When Ta4GeSi in P4/mcc, No. 124 is calculated with rev-vdW-DF2, the near-Fermi-level density of states (DOS, window half-width ≈ 0.4 eV) is 0.594 states/eV per atom.

When Sc9Ni3PtAu5 in Cm, No. 8 (two dopants in close proximity) is calculated with optB88-vdW (remark: doubtful: the cells may differ in a second way, such as a distortion that only some of them made, so their differences needn't come from the stated change), the near-Fermi-level density of states (DOS, window half-width ≈ 0.4 eV) is 0.743 states/eV per atom.

When Ba substituting for Ti (site 2 of 2) in D024 TiPd3 in P63/mmc (1 in 12) is calculated with r2SCAN meta-GGA (remark: doubtful: the average over energy may be far from the value at the Fermi level itself, and can even change the other way), the near-Fermi-level density of states (DOS, window half-width ≈ 0.4 eV) is 0.283 states/eV per atom.

When Zr substituting for Ta (13-fold site) in Ta3Mn in P4/mmm (1 in 24) is calculated with r²SCAN+SOC, the near-Fermi-level density of states (DOS, window half-width ≈ 0.4 eV) is 0.704 states/eV per atom.

When Ti2Ru6B in Fm-3m, No. 225 is calculated with PBEsol+SOC, the near-Fermi-level density of states (DOS, window half-width ≈ 0.4 eV) is 1.129 states/eV per atom.

We ran r²SCAN+D3(BJ) on Y8Bi3SbTe4 in R-3m, No. 166 and found that its near-Fermi-level density of states (DOS, window half-width ≈ 0.4 eV) is 0.400 states/eV per atom.

When the Ru_Fe defect in Fe2CoNi4 in I4/mmm, No. 139 (dopant: Ru, 25%) is calculated with vdW-DF2, the near-Fermi-level density of states (DOS, window half-width ≈ 0.4 eV) is 1.433 states/eV per atom, the spin polarization near the Fermi level is -17.88 %, the net magnetic moment of the simulation cell (spin only) is 12.07 μB and the maximum atom-resolved spin moment is 2.269 μB.

We ran DFT-LDA on the Cd_Y defect (next to 1 Sn and 5 Te) in Y4SnTe4 in C2/m, No. 12 (dopant: Cd, 12.5%) and found that its near-Fermi-level density of states (DOS, window half-width ≈ 0.4 eV) is 0.261 states/eV per atom.

We ran HSE06 hybrid DFT on the Ga_Ru defect in Heusler NbRu2Al (1/16 substitution) and found that its near-Fermi-level density of states (DOS, window half-width ≈ 0.4 eV) is 0.276 states/eV per atom.

When the neutral V_Hf defect (site 1 of 2) in Hf3FePt12 in P4/mmm, No. 123 (calculated in a cell of 32 atoms) is calculated with DFT (PBEsol), the near-Fermi-level density of states (DOS, window half-width ≈ 0.4 eV) is 0.684 states/eV per atom, the spin polarization near the Fermi level is -14.49 %, the net magnetic moment of the simulation cell (spin only) is 9.433 μB and the maximum atom-resolved spin moment is 3.446 μB.

When C substituting for N (next to 3 Hf and 3 Zr) in HfZr2NbN4 in R-3m (6.25% C) is calculated with r²SCAN+SOC, the near-Fermi-level density of states (DOS, window half-width ≈ 0.4 eV) is 0.295 states/eV per atom.

We ran r2SCAN meta-GGA on a neutral Ni-on-Ir antisite (next to 12 Ir) in Ir3Ni in P4/mmm (32-atom cell) and found that its near-Fermi-level density of states (DOS, window half-width ≈ 0.4 eV) is 1.105 states/eV per atom.

We ran MGGAC on the neutral Sc_Zr defect in Sc3Zr3FeBi2 in P-62m, No. 189 (calculated in a cell of 27 atoms) (remark: doubtful: the cells may differ in a second way, such as a distortion that only some of them made, so their differences needn't come from the stated change) and found that its near-Fermi-level density of states (DOS, window half-width ≈ 0.4 eV) is 0.833 states/eV per atom.

We ran DFT-LDA on the Pd_Ni defect in ZrNi4In in F-43m, No. 216 (1/16 substitution) and found that its near-Fermi-level density of states (DOS, window half-width ≈ 0.4 eV) is 0.832 states/eV per atom.

We ran r2SCAN meta-GGA on ScFe4P2 in P42/mnm, No. 136 and found that its near-Fermi-level density of states (DOS, window half-width ≈ 0.4 eV) is 0.557 states/eV per atom, its spin polarization near the Fermi level is -38.36 % and its maximum atom-resolved spin moment is 2.644 μB.

We ran r²SCAN+SOC on LaSn in P21/m, No. 11 and found that its near-Fermi-level density of states (DOS, window half-width ≈ 0.4 eV) is 0.726 states/eV per atom.

We ran DFT (PBEsol) on V substituting for Al in Co2FeAl in Fm-3m (12.5% V) and found that its near-Fermi-level density of states (DOS, window half-width ≈ 0.4 eV) is 0.582 states/eV per atom, its spin polarization near the Fermi level is -20.11 %, its net magnetic moment of the simulation cell (spin only) is 40.83 μB and its maximum atom-resolved spin moment is 2.795 μB.

When HfTi5Co4Li6 in Amm2, No. 38 is calculated with OFR2, the near-Fermi-level density of states (DOS, window half-width ≈ 0.4 eV) is 0.759 states/eV per atom.

When SnC4Si7 in Cm, No. 8 is calculated with DFT (PBEsol), the near-Fermi-level density of states (DOS, window half-width ≈ 0.4 eV) is 0.242 states/eV per atom.

When AgCu2Al4 in I4mm, No. 107 is calculated with HSE06 hybrid DFT, the near-Fermi-level density of states (DOS, window half-width ≈ 0.4 eV) is 0.290 states/eV per atom.

When the S_N defect (site 3 of 4) in Ga3Al3N4P2 in P3m1, No. 156 (1/12 substitution) is calculated with r²SCAN+SOC, the near-Fermi-level density of states (DOS, window half-width ≈ 0.4 eV) is 0.119 states/eV per atom.

When the Fe_Pt defect (site 5 of 5) in Pt5Se9Te in P1, No. 1 (1/10 substitution) is calculated with r2SCAN meta-GGA, the near-Fermi-level density of states (DOS, window half-width ≈ 0.4 eV) is 0.215 states/eV per atom, the spin polarization near the Fermi level is -18.01 %, the net magnetic moment of the simulation cell (spin only) is 1.149 μB and the maximum atom-resolved spin moment is 1.463 μB.

We ran r²SCAN+SOC on the F_C defect (next to 2 Ta and 4 Ti) in TaTi4C5 in I4/m, No. 87 (1/15 substitution) and found that its near-Fermi-level density of states (DOS, window half-width ≈ 0.4 eV) is 0.241 states/eV per atom.

We ran r2SCAN meta-GGA on NbRhP in Pnma, No. 62 and found that its near-Fermi-level density of states (DOS, window half-width ≈ 0.4 eV) is 0.583 states/eV per atom.